Simulation summary

Nb in place of one Si atom 5.4 Å below the Sc-terminated ScSi(010) surface, axes c < a < b | rev-vdW-DF2 | height of Nb above the clean surface's top atoms: -5.21 Å | displacement of Nb from the lattice site: 0.18 Å | distance from Nb to the nearest Si: 2.57 Å | distance from Nb to the nearest Sc: 2.77 Å | Bader charge of Nb: -0.85 e | largest displacement of a host atom: 0.19 Å